hybrid DFT (HSE06) predicts that the C interstitial near the SiO2/4H-SiC(1-100) interface (1.0 Å into the amorphous SiO2 from interface 2, bonded to 1 C + 1 O at charge +2, bonded to 1 C + 1 O + 1 Si at charge -2) (remark: one site in one model; a metastable level; this method missed its lab check) has a (+2/+1) charge transition level above the VBM of 4H-SiC of 0.39 eV, an E_CBM − ε(+2/+1) in 4H-SiC of 2.75 eV, an ε(+2/+1) − E_VBM, a-SiO2 of 2.86 eV and a depth of the (+2/+1) defect level below the conduction band edge of amorphous SiO2 of 4.61 eV.
PBEsol on HSE06 geometries predicts that hafnium replacing silicon adjacent to a silicon-on-nitrogen antisite (Hf_Si–Si_N) in beta-Si3N4 (charge -2, spin 1/2, on the N site with 3 Si at a mean 1.74 Å, about C1 symmetry, nucleus: Hf with 4 N at 2.07 to 2.93 Å, part of the defect, 2.78 Å from the atom with the most spin) has a Voronoi spin population of the atom of 0.171 electrons.
DD-PBE0 on HSE06 geometries predicts that germanium replacing aluminum adjacent to titanium replacing aluminum (Ge_Al–Ti_Al) in AlN (charge +1, spin 1/2, about Cs symmetry, nucleus: Al with 4 N at 1.88 to 1.91 Å, 3.02 Å from the atom with the most spin) (remark: the isotropic part lacks core polarization) has an a_iso(²⁷Al) of 21.3 MHz and a ²⁷Al anisotropic hyperfine constant b (A∥ = a + 2b) of 0.93 MHz.
rev-vdW-DF2 predicts that H loss from cyclo[CCHCHCH(O)CHCH]* to the surface, giving cyclo[CCCHCH(O)CHCH]* + H*, on Ir(100) (remark: this method missed its lab check) has an E_TS − E_IS, with the adsorbed reactant as initial state of 0.58 eV.
DD-PBE0 on HSE06 geometries predicts that Co on Ti's site in anatase TiO2 (I41/amd) (charge 0, spin 1/2, about C2v symmetry, nucleus: O with 1 Co at 1.92 Å and 2 Ti at 1.92 Å, 1.92 Å from the atom with the most spin) (remark: a lower, rearranged state exists; the sign means little, as η is near 1) has a ¹⁷O quadrupolar coupling constant C_Q of -4.12 MHz.
binary-encounter-Bethe (BEB) theory on G0W0 levels//ωB97X-D3(BJ) gives gaseous Se(NEt2)(OH) (name: (diethylamido)(hydroxo)selenium) (remark: not checked against measurements) a total ionization cross section at an incident electron energy of 10 eV of 0.423 Å², a total ionization cross section at an incident electron energy of 12 eV of 1.20 Å², a total ionization cross section at an incident electron energy of 15 eV of 3.22 Å², a total ionization cross section at an incident electron energy of 20 eV of 7.66 Å², a total ionization cross section at an incident electron energy of 30 eV of 14.1 Å² and a total ionization cross section at an incident electron energy of 50 eV of 19.4 Å².
hybrid DFT (HSE06) predicts that titanium replacing magnesium adjacent to a missing oxygen atom (Ti_Mg–v_O) in MgO (charge +1, spin 1/2, about C2v symmetry, nucleus: Ti with 5 O at 2.01 to 2.13 Å, part of the defect and with the most spin) (remark: transition-metal guests' couplings missed their lab check; much of the isotropic part may be the PAW potential's error; the orbital term is left out, and may be large) has a ⁴⁷Ti principal hyperfine coupling constant (smallest in magnitude) of 13.3 MHz, a principal value of A(⁴⁷Ti) with the second-largest magnitude of 16.1 MHz, a principal value of A(⁴⁷Ti) with the largest magnitude of 65.0 MHz and a core-polarization (CP) term of the ⁴⁷Ti contact hyperfine interaction of 57.7 MHz.
hybrid DFT (HSE06) gives an Al atom (bonded to 4 O at 1.75 to 1.77 Å; 2.2 Å from the defect's centre; 3.2 Å into the amorphous Al2O3 from the interface) at an O vacancy (charge +2; 1.1 Å into the amorphous Al2O3 from the interface) in a stack of amorphous ZrO2 on amorphous Al2O3 (remark: one small model of the interface) a ground-state intrinsic atomic orbital (IAO) charge on the aluminum atom of 1.35 e.
DFT-PBEsol gives Na/1T-ZrS2 monolayer (single adatom) (remark: the same calculation in r2SCAN+rVV10 missed its lab check on metal adatoms) an adatom binding energy relative to the free atom (negative = bound) of -2.634 eV.
PBEsol ΔSCF on r2SCAN geometries predicts that a Tc-on-Ga substitution in CuAu-I ordered InGaAs2 (P-4m2, #115) (In and Ga in alternate (001) planes (the real alloy is mostly random), charge 0, atom: Ga with 4 As at 2.48 to 2.50 Å, 4.1 Å from the defect) (remark: such values missed their lab check, which had only other elements; one k-point can split like atoms by about 0.3 eV) has a binding-energy shift of the Ga 2p photoemission peak from its position in the defect-free material of -0.14 eV.
LAK on r2SCAN geometries gives a Zn atom (bonded to 4 O; 3.82 Å from the defect) at an O vacancy (charge 0; the missing O was bonded to 4 Zn; nearest metals Zn at 1.7 Å, Zn at 1.8 Å, Zn at 2.0 Å, Zn at 3.1 Å and Zn at 3.3 Å) in a-GaZnO (Ga:Zn = 1:2) (remark: such values missed their lab check; a learned potential made the glass; the sign means little, as η is near 1) a C_Q(⁶⁷Zn) of 15.8 MHz.
transition-state theory on HSE06//r2SCAN+rVV10 with r2SCAN+rVV10's prefactor predicts that a single Hf adatom supported on a WSe2 monolayer sheet (remark: the same calculation in r2SCAN+rVV10 missed its lab check on barriers; the adatom is metastable, as it's lower once it enters or rearranges the surface) has a surface-diffusion hop rate per path, lowest-barrier direction, 25 °C of 1100 s⁻¹, a surface-diffusion hop rate per path, lowest-barrier direction, 100 °C of 96000 s⁻¹, a surface-diffusion hop rate per path, lowest-barrier direction, 250 °C of 1.6e+07 s⁻¹ and a surface-diffusion hop rate per path, lowest-barrier direction, 400 °C of 2.8e+08 s⁻¹.